At the transition-state theory on r2SCAN+rVV10 level, the etch step (*Ge)2(*GeH)GeH + H2(g) → (*Ge)(*GeH)GeH2 + *GeH (H2 breaking the Ge-Ge back bond) on H-terminated Ge(100)-(2×1) (one H per dimer atom) (1.28 nm² cell) (remark: this method missed its lab check on barriers) shows a log10 of the rate of passage through the TS in s⁻¹ per free site from the gas-phase reactant at 1 Torr and 25 °C of -37.7, a log10 of the rate of passage through the TS in s⁻¹ per free site from the gas-phase reactant at 1 Torr and 250 °C of -19.2 and a log10 of the rate of passage through the TS in s⁻¹ per free site from the gas-phase reactant at 1 Torr and 600 °C of -9.3. At the HSE06-D3(BJ)//r2SCAN+rVV10 with a CCSD(T) cluster correction level, the etch step (*Si)SiF3 + HF(g) + H2O(g) → *SiH + H2O(g) + SiF4(g) (HF breaking the last Si-Si back bond, with H2O as the proton's relay; once the site has reacted with 2 HF) on Si(111), with one H on each top Si atom (1.15 nm² cell) (remark: not checked against measurements) shows a total co-adsorption energy of the two molecules in the initial state, negative for binding of -0.67 eV and a reaction energy to the adsorbed products, referenced to the separated reactants, excluding desorption of -1.47 eV. At the optB86b-vdW level, an anti-aligned ZrSe2 bilayer in the AbC AcB registry (at +4% biaxial strain, sites lettered from the bottom, anions in capitals) (remark: not checked against measurements) shows an electrostatic potential jump from the vacuum below to the vacuum above of 47.3 mV, an interlayer shear mode frequency in the rigid-layer approximation of 13.6 cm⁻¹, a rigid-layer breathing mode frequency of 31.3 cm⁻¹ and an average electrostatic potential at the top-layer atoms relative to the bottom-layer atoms of 39.3 mV. At the PBEsol level, BaPdSb2 (Cmcm) (r2SCAN structure, axes a < c < b) (remark: without dispersion, so weakly bound layers or chains may lie too far apart) shows a ballistic conductance per unit area across the (001) plane of 0.323 ×10¹⁵ S/m², a ballistic conductance per unit area across the (100) plane of 0.261 ×10¹⁵ S/m², a ballistic conductance per unit area across the (010) plane of 0.149 ×10¹⁵ S/m², a ballistic conductance per unit area across the (110) plane of 0.256 ×10¹⁵ S/m², a ballistic conductance per unit area across the (101) plane of 0.311 ×10¹⁵ S/m² and a ballistic conductance per unit area across the (011) plane of 0.317 ×10¹⁵ S/m². At the a collision-limit estimate on r2SCAN-D4//PBE0-D3(BJ) level, the gas-phase reaction ZrF4(py) → ZrF4 + pyridine (py: pyridine) (remark: not checked against measurements) shows a log10 of an upper bound on the high-pressure rate constant in s⁻¹ at 200 °C of 6.6, a log10 of an upper bound on the high-pressure rate constant in s⁻¹ at 300 °C of 8.5 and a log10 of an upper bound on the high-pressure rate constant in s⁻¹ at 400 °C of 9.9. According to B3LYP-D4/C-PCM with 12 explicit outer waters, the aqueous [CeF7]³⁻ ion (capped octahedral, singlet) has an average bond distance r(Ce–F) of 2.242 Å, a count of donated hydrogen bonds to outer-sphere water of 0.00 and a number of HOH···solute hydrogen bonds from the outer waters of 12. At the transition-state theory on ωB97M-V//PBE0-D3(BJ) level, the gas-phase reaction MoOBr4 + SiH4 → Mo(O)HBr3 + SiH3Br (remark: not checked against measurements) shows a log10 of the rate per molecule in s⁻¹ at a co-reactant partial pressure of 100 Pa and 200 °C of -6.6, a log10 of the rate per molecule in s⁻¹ at a co-reactant partial pressure of 100 Pa and 300 °C of -5.0 and a log10 of the rate per molecule in s⁻¹ at a co-reactant partial pressure of 100 Pa and 400 °C of -3.8. At the PW6B95-D3(BJ)//ωB97X-D3(BJ) level, an intermediate of the gas-phase ligand exchange Ti(N(CH3)2)4 + BH3 → TiH(N(CH3)2)3 + BH2N(CH3)2 (singlet, with both the old and the new bonds) (remark: not checked against measurements) shows an enthalpy relative to the separated reactants at 298 K of -192.1 kJ/mol. At the PBEsol ΔSCF on HSE06 geometries level, an O atom (bonded to 4 Hf at 2.17 to 2.28 Å; 1.7 Å into the amorphous HfO2 from the interface) in a stack of HfO2 on indium-terminated (001) InP (remark: atoms' shifts narrowly missed their lab check; one small model of the interface) shows a core-level shift (CLS) of O 1s from its mean binding energy at interior sites of the amorphous HfO2 of -0.07 eV, an O 1s XPS shift (initial-state part, referenced to the average peak position inside the amorphous HfO2 film) of 0.01 eV and a final-state term of ΔE_B(O 1s) relative to the mean line inside the a-HfO2 of -0.08 eV. According to B2GP-PLYP-D3(BJ)//ωB97X-D3(BJ), the gas-phase ion-pair formation e⁻ + Ta(NtBu)(NMe2) → Ta(NtBu)⁺ + NMe2⁻ + e⁻ (remark: not checked against measurements; a ground state's spin is unsure) has a 0 K thermochemical threshold energy of 10.16 eV. According to optB88-vdW//rev-vdW-DF2, RuH2(PF3)2(ads) → RuH2(PF3)(ads) + PF3(ads) on Ru(0001) (remark: the same calculation in rev-vdW-DF2 missed its lab check; a ligand is bound by another atom than usual; an earlier saddle may be higher) has an E_TS − E_IS, with the adsorbed reactant as initial state of 0.45 eV. At the harmonic transition-state theory on RPBE//rev-vdW-DF2 level, the TaN(10-11) surface reaction TaNCl3* → TaNCl2* + Cl* (ε phase, N-terminated slab) shows a log₁₀ of the forward rate constant k_f (s⁻¹) at 200 °C of 12.2, a log₁₀ of the forward rate constant k_f (s⁻¹) at 300 °C of 12.2, a log₁₀ of the forward rate constant k_f (s⁻¹) at 400 °C of 12.2 and a base-10 logarithm of the per-site reverse rate constant in s⁻¹ at 300 °C and unit coverages of 6.1. At the scalar-relativistic r2SCAN level, an isolated neutral K–Hg atom pair (lowest electronic state found, spin-unrestricted) shows a N↑ − N↓ at 2.2 Å separation of 1, a N↑ − N↓ at 2.4 Å separation of 1, a N↑ − N↓ at 2.6 Å separation of 1, a N↑ − N↓ at 2.8 Å separation of 1, a N↑ − N↓ at 3 Å separation of 1 and a N↑ − N↓ at 3.25 Å separation of 1. According to PBE0-D3(BJ), gaseous GeF has a total dipole moment of 1.84 D, an E_HOMO of -5.07 eV, a theoretical H-L gap of 2.12 eV, an E_ZPE of 4.0 kJ/mol, an absolute entropy at 298 K (standard state) of 234 J/(mol K) and a harmonic IR peak position of the most intense band of 661 cm⁻¹. According to scalar-relativistic PBE0, an isolated neutral V–Bi atom pair (lowest electronic state found, relative to the separate atoms) (remark: not checked against measurements; lacks spin-orbit coupling, which matters here) has a pair interaction energy at an interatomic distance of 1.6 Å of 16.92 eV, a pair interaction energy at an interatomic distance of 1.8 Å of 6.578 eV, a pair interaction energy at an interatomic distance of 2 Å of 1.596 eV, a pair interaction energy at an interatomic distance of 2.2 Å of -0.654 eV and a pair interaction energy at an interatomic distance of 2.4 Å of -1.519 eV. At the LDA level, yttrium-doped Hf0.5Zr0.5O2 in the polar Pca2_1 phase, Y on 6.25% of cation sites with compensating V_O on 1.56% of O sites ((111) film at -2% biaxial strain, one quasi-random Hf15Zr15Y2O63 cell, uniform polarization reversal through the tetragonal structure) (remark: not checked against measurements) shows a ferroelectric switching barrier of 38.0 meV per formula unit, a ΔE between final and initial polarization states, E_final − E_initial, with dopants kept on their original sites of 18.1 meV per formula unit and a half of the polarisation reversal 2P_s along the c-axis of 53.7 μC cm⁻². According to PBE0-D3(BJ)//ωB97X-D3(BJ), gaseous BiI3 (name: bismuth triiodide) (remark: not checked against measurements) has an ionisation energy (vertical) of 8.88 eV, an adiabatic ionization energy (rearranged cation) of 8.70 eV and an adiabatic electron affinity EA_ad of 2.57 eV. At the HSE06 level, SrNi2As2 (I4/mmm) (r2SCAN structure) shows a ballistic conductance per unit area across the (001) plane of 0.425 ×10¹⁵ S/m², a ballistic conductance per unit area across the (100) plane of 0.685 ×10¹⁵ S/m², a ballistic conductance per unit area across the (110) plane of 0.664 ×10¹⁵ S/m², a ballistic conductance per unit area across the (101) plane of 0.664 ×10¹⁵ S/m² and a ballistic conductance per unit area across the (111) plane of 0.655 ×10¹⁵ S/m². At the r2SCAN+rVV10 level, polar o-phase (Pca21) ZrO2(001) with RhAl(110) top and bottom contacts shorted together (8 cation planes thick, CsCl-type RhAl strained to fit the film, abrupt single-domain model, polarization counted from cubic fluorite) (remark: not checked against measurements) shows a film-center-to-bulk ratio of out-of-plane polarization of 111 %. At the binary-encounter-Bethe (BEB) theory on Hartree-Fock orbitals with an ωB97M-V threshold level, gaseous Ru(C2H4)(CO)3 (name: tricarbonyl(ethylene)ruthenium) (remark: not checked against measurements; Hartree-Fock's electronic state may differ from DFT's) shows a σ_max (total electron-impact ionization) of 17.7 Å² and an electron energy at the peak of the ionisation cross section of 86 eV. According to RPBE-D3//r2SCAN+rVV10, bare AlN(10-10) with adsorbed AlMe2Cl (coverage 1.08 per nm², intact) (remark: not checked against measurements; counts from the monomer, though the vapour can be largely dimers; at best metastable, as a reacted form is lower in r2SCAN+rVV10) has an adsorbate binding energy E_b (more negative = stronger binding) of -3.10 eV. According to r2SCAN-D4//ωB97X-D3(BJ), the gas-phase dissociative ionization e⁻ + GaF3(NCMe) → GaF3⁺ + MeCN + 2 e⁻ (NCMe: acetonitrile) (remark: not checked against measurements) has a 0 K thermochemical threshold energy of 14.68 eV. At the rev-vdW-DF2//r2SCAN+rVV10 level, the reaction N-H* + Mo(MeCp)(CO)2(NO) → N-Mo(CO)2(NO)* + MeCpH (Mo(MeCp)(CO)2(NO) = dicarbonyl(methylcyclopentadienyl)(nitrosyl)molybdenum) at a full inhibitor layer of acetic acid (bound by AcOH + NH2* → C2H3O2* + NH3; 4.3 per nm²), less one molecule per cell, on non-crystalline Si3N4 with 4.3 surface NH2 and 4.3 surface NH per square nanometer (1.16 nm² cell) (remark: not checked against measurements; its edge-sharing tetrahedra may be unusually reactive; one patch of a glass that a learned potential made; the slab has a lower form) shows a ΔE‡ relative to the separated reactants of 1.70 eV, an activation barrier from the adsorbed state of 2.42 eV, an inhibitor-induced shift in transition-state energy (inhibited minus uninhibited surface, each at its best site) of 0.97 eV, a reaction energy before product desorption, relative to the separated reactants of 1.33 eV and a ΔE, separated reactants → separated products of 1.14 eV. At the r2SCAN+rVV10 level, the reaction Ge-O + H2 → Ge-H + H-O of one molecule with one Ge-O bond in vitreous GeO2 (at one 1.74 Å bond picked as typical, with the attacked Ge bonded to 4 O, and the leaving O to 2 Ge at an angle of 126° to the bond, at the transition state) (remark: a learned potential made the glass; reducing the cations instead may be far more favourable) shows a ν_imag (rest of the glass frozen) of 1328 cm⁻¹, a Ge···O separation of the attacked centre and the leaving atom of 1.92 Å, a Ge(attacked)–H(attacking, from the molecule) distance of 1.79 Å, a distance d(H–H) between the molecule's attacking atom and the atom being transferred of 1.03 Å and an O···H distance (leaving atom to transferred atom) of 1.22 Å.